First-principles data

Task: estimate the r²SCAN + Kubo-Greenwood on PBEsol geometries result for random substitution of nickel by fluorine in Ni₂Al₃ (space group P3̄m1, trigonal) (Ni-site fraction 15%, overall site fraction 6.0/100, no phonons, direction-averaged) (remark: many defects may have changed form on relaxing).
Answer: electrical resistivity in the T → 0 limit 129 μΩ·cm and residual electrical resistivity normalized by defect concentration 22 μΩ cm per % of sites

Task: estimate the LDA + Kubo-Greenwood on PBEsol geometries result for randomly placed Ge atoms on W sites in W (space group Im-3m) (12.0 per 100 lattice sites, atoms at rest, averaged over directions) (remark: spin-orbit coupling, which is left out, would probably raise it).
Answer: electrical resistivity in the T → 0 limit 117 μΩ·cm and residual electrical resistivity normalized by defect concentration 9.8 μΩ cm per % of sites

Task: estimate the LDA + Kubo-Greenwood on PBEsol geometries result for random substitution of molybdenum by ruthenium in Mo (space group Im3̄m, cubic) (mean over directions with stationary atoms, 3.0 defects for every 100 sites of the host lattice).
Answer: electrical resistivity in the T → 0 limit 7.4 μΩ·cm and residual electrical resistivity normalized by defect concentration 2.5 μΩ cm per % of sites

Q: What does PBEsol + Kubo-Greenwood give for randomly located fluorine interstitial defects (F_i) in Ta (space group Im3̄m, cubic) (mean over directions with stationary atoms, 12.0 defects for every 100 sites of the host lattice) (remark: not checked against measurements; not fully relaxed)?
A: The electrical resistivity in the T → 0 limit is 72.9 μΩ·cm and the residual electrical resistivity normalized by defect concentration is 6.1 μΩ cm per % of sites.

Task: estimate the PBEsol + Kubo-Greenwood result for the amorphous phase of Ni₃₆Al₅₄C₁₀ (liquid-quenched, without atomic vibrations) (remark: the same calculation in r2SCAN missed its lab check on glasses; some light atoms bonded to each other; not fully relaxed; a learned potential made the glass).
Answer: resistivity at 0 K 148 μΩ·cm

Task: estimate the LDA + Kubo-Greenwood on PBEsol geometries result for randomly placed F atoms on Cu sites in Cu (space group Fm-3m) (12.0 per 100 lattice sites, atoms at rest, averaged over directions) (remark: the lattice partly rebuilt itself on relaxing).
Answer: electrical resistivity in the T → 0 limit 64.8 μΩ·cm and residual electrical resistivity normalized by defect concentration 5.4 μΩ cm per % of sites

Task: estimate the LDA + Kubo-Greenwood on PBEsol geometries result for the amorphous phase of W₄₅Si₃₀C₂₅ (liquid-quenched, without atomic vibrations) (remark: the same calculation in r2SCAN missed its lab check on glasses; some light atoms bonded to each other; not fully relaxed; a learned potential made the glass).
Answer: resistivity at 0 K 219 μΩ·cm

Q: What does PBEsol + Kubo-Greenwood give for randomly placed W atoms on Ir sites in Ir (space group Fm-3m) (2.9 per 100 lattice sites, atoms at rest, averaged over directions) (remark: spin-orbit coupling, which is left out, would probably raise it)?
A: The electrical resistivity in the T → 0 limit is 5.9 μΩ·cm and the residual electrical resistivity normalized by defect concentration is 2.0 μΩ cm per % of sites.

Q: What does LDA + Kubo-Greenwood on PBEsol geometries give for random substitution of titanium by niobium in TiSi₂ (space group Fddd, orthorhombic) (Ti-site fraction 19%, overall site fraction 6.2/100, no phonons, direction-averaged) (remark: the extrapolation to zero broadening is over 20% unsure)?
A: The electrical resistivity in the T → 0 limit is 10.7 μΩ·cm and the residual electrical resistivity normalized by defect concentration is 1.7 μΩ cm per % of sites.

Task: estimate the LDA + Kubo-Greenwood on PBEsol geometries result for the amorphous phase of Ti₇₂Si₁₈O₁₀ (liquid-quenched, without atomic vibrations) (remark: the same calculation in r2SCAN missed its lab check on glasses; a learned potential made the glass).
Answer: resistivity at 0 K 186 μΩ·cm

Task: estimate the LDA + Kubo-Greenwood on PBEsol geometries result for randomly placed Sn atoms on Ru sites in Ru (space group P63/mmc) (3.1 per 100 lattice sites, atoms at rest, averaged over directions).
Answer: electrical resistivity in the T → 0 limit 24.1 μΩ·cm and residual electrical resistivity normalized by defect concentration 7.7 μΩ cm per % of sites

Q: What does LDA + Kubo-Greenwood on PBEsol geometries give for random substitution of aluminum by sulfur in Al (space group Fm3̄m, cubic) (mean over directions with stationary atoms, 5.8 defects for every 100 sites of the host lattice) (remark: many defects may have changed form on relaxing)?
A: The electrical resistivity in the T → 0 limit is 21.7 μΩ·cm and the residual electrical resistivity normalized by defect concentration is 3.8 μΩ cm per % of sites.

Task: estimate the PBEsol + Kubo-Greenwood result for the amorphous phase of Ni₃Si (melt-quenched, parallel starting moments, static atoms, Mott two-current combination) (remark: this method missed its lab check on glasses; spin mixing could raise it; one sample is partly crystalline; a learned potential made the glass).
Answer: resistivity at 0 K 89.7 μΩ·cm

Q: What does LDA + Kubo-Greenwood on PBEsol geometries give for random substitution of aluminum by copper in Al₃Sc (space group Pm3̄m, cubic) (Al-site fraction 16%, overall site fraction 12.0/100, no phonons, direction-averaged)?
A: The electrical resistivity in the T → 0 limit is 47.6 μΩ·cm and the residual electrical resistivity normalized by defect concentration is 4.0 μΩ cm per % of sites.

Task: estimate the r²SCAN + Kubo-Greenwood on PBEsol geometries result for randomly placed Pd atoms on Ni sites in NiSi (space group Pnma) (12.0 per 100 lattice sites, or 24% of the Ni sites, atoms at rest, averaged over directions) (remark: the extrapolation to zero broadening is over 20% unsure).
Answer: electrical resistivity in the T → 0 limit 10.6 μΩ·cm and residual electrical resistivity normalized by defect concentration 0.88 μΩ cm per % of sites

Task: estimate the PBEsol + Kubo-Greenwood result for antisite disorder in CoSi2 (space group Fm-3m) (long-range order parameter 0.50, where 1 is ordered and 0 random, begun with parallel moments, atoms at rest, averaged over directions, two spin channels in parallel) (remark: not checked against measurements; spin mixing could raise it; the lattice partly rebuilt itself on relaxing; a cell changed shape, which a film might not allow; not fully relaxed).
Answer: electrical resistivity in the T → 0 limit 190 μΩ·cm

Task: estimate the r²SCAN + Kubo-Greenwood on PBEsol geometries result for randomly located carbon interstitial defects (C_i) in CoAl (space group Pm3̄m, cubic) (c = 11.8/100 per lattice site, FM starting guess, static ions, averaged over current directions, 1/ρ = 1/ρ_↑ + 1/ρ_↓) (remark: not checked against measurements; spin mixing could raise it; a cell changed shape, which a film might not allow; not fully relaxed; this functional tends to overestimate metals' moments).
Answer: electrical resistivity in the T → 0 limit 169 μΩ·cm and residual electrical resistivity normalized by defect concentration 14 μΩ cm per % of sites

Q: What does PBEsol + Kubo-Greenwood give for random substitution of silicon by nickel in Ni₂Si (space group Pnma, orthorhombic) (defect concentration 6.2 per 100 sites overall, 19% on the Si sublattice, FM starting configuration, frozen lattice, orientationally averaged, 1/ρ = 1/ρ_↑ + 1/ρ_↓) (remark: spin mixing could raise it)?
A: The electrical resistivity in the T → 0 limit is 79.5 μΩ·cm and the residual electrical resistivity normalized by defect concentration is 13 μΩ cm per % of sites.

Task: estimate the LDA + Kubo-Greenwood on PBEsol geometries result for random substitution of aluminum by antimony in NiAl (space group Pm3̄m, cubic) (Al-site fraction 6%, overall site fraction 2.8/100, no phonons, direction-averaged).
Answer: electrical resistivity in the T → 0 limit 5.3 μΩ·cm and residual electrical resistivity normalized by defect concentration 1.9 μΩ cm per % of sites

Task: estimate the LDA + Kubo-Greenwood on PBEsol geometries result for randomly placed interstitial C atoms in CoSi (space group P213) (12.0 per 100 lattice sites, begun with parallel moments, atoms at rest, averaged over directions, two spin channels in parallel) (remark: not checked against measurements; spin mixing could raise it; unreliable and perhaps mostly an artifact, as the method gives even the perfect crystal a sizable resistivity; the host has few or slow carriers, so it may be off severalfold; the interstitials may not be on their most stable site; another site could change it twofold or more; the lattice partly rebuilt itself on relaxing; a cell changed shape, which a film might not allow; not fully relaxed).
Answer: electrical resistivity in the T → 0 limit 312 μΩ·cm and residual electrical resistivity normalized by defect concentration 26 μΩ cm per % of sites

Q: What does PBEsol + Kubo-Greenwood give for the amorphous phase of Co₃₅Al₆₅ (melt-quenched, parallel starting moments, static atoms, Mott two-current combination) (remark: this method missed its lab check on glasses; spin mixing could raise it; a learned potential made the glass)?
A: The resistivity at 0 K is 200 μΩ·cm.

Q: What does PBEsol + Kubo-Greenwood give for randomly placed Al atoms on Si sites in NiSi2 (space group Fm-3m) (12.1 per 100 lattice sites, or 18% of the Si sites, atoms at rest, averaged over directions) (remark: over 15% unsure, as the sampled cells differ; the extrapolation to zero broadening is over 20% unsure; functionals differ widely on it)?
A: The electrical resistivity in the T → 0 limit is 10.2 μΩ·cm and the residual electrical resistivity normalized by defect concentration is 0.84 μΩ cm per % of sites.

Q: What does r²SCAN + Kubo-Greenwood on PBEsol geometries give for randomly placed interstitial C atoms in Ru2Al3 (space group I4/mmm) (6.0 per 100 lattice sites, atoms at rest, averaged over directions) (remark: not checked against measurements)?
A: The electrical resistivity in the T → 0 limit is 187 μΩ·cm and the residual electrical resistivity normalized by defect concentration is 31 μΩ cm per % of sites.

Q: What does LDA + Kubo-Greenwood on PBEsol geometries give for antisite disorder in Al2Ti (space group Cmmm) (long-range order parameter 0.74, where 1 is ordered and 0 random, begun with parallel moments, atoms at rest, averaged over directions, two spin channels in parallel) (remark: not checked against measurements; spin mixing could raise it; relaxed without spin)?
A: The electrical resistivity in the T → 0 limit is 145 μΩ·cm.